GaAs (F-43m) with 6.25% of the Ga atoms replaced by Sn (1.4×10²¹ cm⁻³), neutral dopants in a periodic supercell, undoped r2SCAN lattice parameters, without SOC by TASK on r2SCAN geometries (remark: the same calculation in HSE06 missed its lab check; the Fermi level is uncertain; the sampled k-points may miss some valleys) -> EF − EV 2.159 eV, energy upshift ΔE of the fundamental absorption edge 0.715 eV